Q: What does r²SCAN give for ScAu₂Zn intermetallic in Fm3̄m?
A: The shear modulus is 20.7 GPa and the Young's modulus is 59 GPa.

Q: What does r2SCAN+U give for Cu2MgO4 in Fd-3m?
A: The shear modulus is 65 GPa and the Young's modulus is 174 GPa.

Q: What does r2SCAN+U give for Mn2FeMoO6 in P1?
A: The shear modulus is 62 GPa and the Young's modulus is 165 GPa.

Q: What does r²SCAN give for HfFe in Pm-3m?
A: The shear modulus is 85 GPa and the Young's modulus is 216 GPa.

Q: What does r²SCAN give for the copper titanium sulfide Cu₄Ti₃S₆ in P2₁/m?
A: The shear modulus is 38 GPa and the Young's modulus is 100 GPa.

Task: estimate the r²SCAN result for the lithium copper oxide Li₂₂Cu₄O₁₃ in C2/m.
Answer: shear modulus 60 GPa and Young's modulus 147 GPa

Q: What does r²SCAN give for Ca2MnAl3 in P63/mmc?
A: The shear modulus is 50 GPa and the Young's modulus is 116 GPa.

Task: estimate the r2SCAN+rVV10 result for Cs₈AuTl₆In₅ intermetallic in R3̄.
Answer: shear modulus 8 GPa and Young's modulus 19 GPa

Task: estimate the r²SCAN result for Bi₂SrRaRbFr in Pmc2₁.
Answer: shear modulus 8 GPa and Young's modulus 21 GPa

Task: estimate the r²SCAN result for the vanadium chromium carbide VCr₂C in Cmcm.
Answer: shear modulus 158 GPa and Young's modulus 403 GPa

Task: estimate the r²SCAN result for Li2BeO2 in Ibam.
Answer: shear modulus 78 GPa and Young's modulus 191 GPa

Task: estimate the r²SCAN result for Y2Ti2O7 in C2/m.
Answer: shear modulus 38 GPa and Young's modulus 104 GPa

Task: estimate the r²SCAN result for the cesium nickel oxide Cs₂NiO₃ in Cmce.
Answer: shear modulus 13 GPa and Young's modulus 35 GPa

Q: What does r²SCAN give for Ga₂InMn₄Hf₂C₃ in Cmcm?
A: The shear modulus is 90 GPa and the Young's modulus is 211 GPa.

Q: What does r2SCAN+U give for Ni2SnO4 in Fd-3m?
A: The shear modulus is 60 GPa and the Young's modulus is 162 GPa.

Task: estimate the r²SCAN result for the niobium manganese iron germanide Nb₄MnFeGe in P2/m.
Answer: shear modulus 99 GPa and Young's modulus 250 GPa

Q: What does r²SCAN give for the zinc molybdenum nitride ZnMoN₂ in P6₃/mmc?
A: The shear modulus is 121 GPa and the Young's modulus is 317 GPa.

Q: What does r²SCAN give for the cobalt nickel platinum germanide Co₁₀Ni₅Pt₄Ge in P4/mmm?
A: The shear modulus is 91 GPa and the Young's modulus is 238 GPa.

Q: What does r²SCAN give for Be₂BO₆N in P2₁?
A: The shear modulus is 33 GPa and the Young's modulus is 85 GPa.

Task: estimate the r2SCAN+rVV10 result for the cobalt bromide CoBr₂ in Pnnm.
Answer: shear modulus 22 GPa and Young's modulus 58 GPa

Task: estimate the r²SCAN result for CoPd14Tl5BH4 in P4/m.
Answer: shear modulus 41 GPa and Young's modulus 113 GPa

Q: What does r2SCAN+rVV10 give for TlGaAs2 in I-42d?
A: The shear modulus is 32 GPa and the Young's modulus is 82 GPa.

Q: What does r²SCAN give for Ti₂VAl intermetallic in Fm3̄m?
A: The shear modulus is 62 GPa and the Young's modulus is 159 GPa.

Task: estimate the r2SCAN+rVV10 result for In3Te4Br in C2.
Answer: shear modulus 10 GPa and Young's modulus 26 GPa

Task: estimate the r²SCAN result for BaCrNb4O8 in P4/m.
Answer: shear modulus 98 GPa and Young's modulus 251 GPa

Q: What does r2SCAN+U+rVV10 give for 3R-FeCuO₂?
A: The shear modulus is 49 GPa and the Young's modulus is 134 GPa.

Q: What does r²SCAN give for the zirconium beryllium silicide Zr₃Be₄Si₂ in P6̄2m?
A: The shear modulus is 115 GPa and the Young's modulus is 270 GPa.

Task: estimate the r²SCAN result for GeV₄O₈ in F4̄3m.
Answer: shear modulus 68 GPa and Young's modulus 174 GPa

Q: What does r²SCAN give for the calcium iron germanide CaFeGe in P4/nmm?
A: The shear modulus is 41 GPa and the Young's modulus is 102 GPa.

Task: estimate the r²SCAN result for Na9Ni7Al12O36 in Amm2.
Answer: shear modulus 53 GPa and Young's modulus 134 GPa

Task: estimate the r²SCAN result for V3GaC2 in P63/mmc.
Answer: shear modulus 151 GPa and Young's modulus 368 GPa

Task: estimate the r²SCAN result for Ta24Os5Au3 in P4/mmm.
Answer: shear modulus 87 GPa and Young's modulus 234 GPa